Simulation summary

| Formula | Space group | Case | Theory | Remark | Result |
|---|---|---|---|---|---|
| CdBe4Te5 (cadmium beryllium telluride) | I-4m2 | (1 0 0) surface plane, CdBe4Te5-terminated, with CdBe4Te5 beneath | r²SCAN+rVV10 | - | filled surface-state position with respect to the VB maximum 0.14 eV; bulk CBM minus lowest unoccupied surface-state energy 0.34 eV; average surface stress (fxx + fyy)/2 (positive in tension) 0.4 N/m |
| Ba3Sc(CO3)F7 | Cmcm | (0 1 0) surface plane, terminated by a half layer of F, with C beneath | r²SCAN | - | filled surface-state position with respect to the VB maximum 1.73 eV; average surface stress (fxx + fyy)/2 (positive in tension) 0.2 N/m |
| rock-salt cesium hydride | Fm-3m | (1 1 0) surface plane, CsH-terminated, with CsH beneath | r²SCAN+rVV10 | - | filled surface-state position with respect to the VB maximum 0.31 eV; average surface stress (fxx + fyy)/2 (positive in tension) 0.1 N/m |
| nitratine (sodium nitrate) | R-3c | (10-14) surface plane, O-terminated, with NaNO beneath | r²SCAN | - | filled surface-state position with respect to the VB maximum 0.18 eV; average surface stress (fxx + fyy)/2 (positive in tension) 0.3 N/m |
| orthorhombic-I ZrO2 | Pbca | (121) surface, ending in O over 4 O | r²SCAN | - | filled surface-state position with respect to the VB maximum 0.35 eV; average surface stress (fxx + fyy)/2 (positive in tension) 3.6 N/m |
| Sr2ZnTeO6 | C2/m | (1 1 0) surface plane, terminated by a half layer of Zn, with O beneath | r²SCAN | - | filled surface-state position with respect to the VB maximum 0.21 eV; average surface stress (fxx + fyy)/2 (positive in tension) -0.8 N/m |
| InGa2AlO6 (indium gallium aluminum oxide) | C2/c | (1 0 0) surface plane, Ga-terminated, with O beneath | r²SCAN | - | filled surface-state position with respect to the VB maximum 0.39 eV; average surface stress (fxx + fyy)/2 (positive in tension) -1.8 N/m |
| CuCdF4 | I4/mcm | (100) surface, ending in 2 F over CuCd | r²SCAN | - | filled surface-state position with respect to the VB maximum 0.12 eV; average surface stress (fxx + fyy)/2 (positive in tension) 0.5 N/m |
| FeTa2O6 | P42/mnm | (110) surface, ending in 2 O over O | r²SCAN+U | - | filled surface-state position with respect to the VB maximum 0.85 eV; average surface stress (fxx + fyy)/2 (positive in tension) 0.3 N/m |
| NaPrTiO4 (sodium praseodymium titanium oxide) | P4/nmm | (1 0 1) surface plane, terminated by O (out of TiO), with Ti (out of TiO) and 2 O beneath | r²SCAN | 4f levels left out | filled surface-state position with respect to the VB maximum 0.22 eV; bulk CBM minus lowest unoccupied surface-state energy 0.24 eV; average surface stress (fxx + fyy)/2 (positive in tension) 1.5 N/m |
| AgSnVO5 (silver tin vanadium oxide) | C2/c | (1 0 0) surface plane, O-terminated, with O and AgSnVO beneath | r²SCAN | - | filled surface-state position with respect to the VB maximum 0.25 eV; average surface stress (fxx + fyy)/2 (positive in tension) 0.8 N/m |
| Ba3Ta6Si4O26 | P-62m | (10-10) surface plane, terminated by 2 O, with Ba beneath | r²SCAN | - | filled surface-state position with respect to the VB maximum 1.23 eV; average surface stress (fxx + fyy)/2 (positive in tension) 1.7 N/m |
| C4H6HgN8 | I41/a | (1 0 0) surface plane, terminated by a half layer of N, with CH beneath | r²SCAN+rVV10 | - | filled surface-state position with respect to the VB maximum 2.32 eV; average surface stress (fxx + fyy)/2 (positive in tension) 0.1 N/m |
| BaPt2S3 | P41212 | (100) surface, ending in Pt over S | r²SCAN | - | filled surface-state position with respect to the VB maximum 0.15 eV; bulk CBM minus lowest unoccupied surface-state energy 0.99 eV; average surface stress (fxx + fyy)/2 (positive in tension) 0.0 N/m |
| Rb3Ta(O2)4 (rubidium tetraperoxotantalate) | I-42m | (1 0 1) surface plane, terminated by a half layer of Rb, with O beneath | r²SCAN | - | filled surface-state position with respect to the VB maximum 0.21 eV; average surface stress (fxx + fyy)/2 (positive in tension) 0.1 N/m |
| Ca4Nb2O9 | P21/c | (001) surface, ending in half a plane of O over CaO | r²SCAN | - | filled surface-state position with respect to the VB maximum 0.83 eV; average surface stress (fxx + fyy)/2 (positive in tension) -1.7 N/m |